DFT results

According to LDA, Mo2Ti (No. 69) (remark: doubtful: it includes the strain energy of another functional's geometry) has a formation energy of -0.07 eV/atom.
According to PBEsol, AlIn2GaAs4 (P-42m) has a formation energy of -0.27 eV/atom.
At the BLYP level, HfNTi (No. 31) (remark: doubtful: it includes the strain energy of another functional's geometry) shows a formation energy of -1.32 eV/atom.
At the SevenNet-0 (machine-learned potential) level, gallium oxide (Ga2O3) (No. 60) shows a formation energy of -1.80 eV/atom. Experiment gives Ga2O3 (C2/m) a formation enthalpy of -1091 kJ/mol.
According to LDA, ordered GaP0.5As0.5 (No. 115) (remark: doubtful: it includes the strain energy of another functional's geometry) has a formation energy of -0.34 eV/atom.
According to MACE-MPA-0 (machine-learned potential), HfZrTiN3 (Imm2) has a formation energy of -1.75 eV/atom.
According to PBE, Al2InGa3As4N2 (Cm) (remark: doubtful: it includes the strain energy of another functional's geometry) has a formation energy of -0.34 eV/atom.
According to PBEsol, S4SnZr (No. 74) (remark: doubtful: it includes the strain energy of another functional's geometry) has a formation energy of -1.02 eV/atom.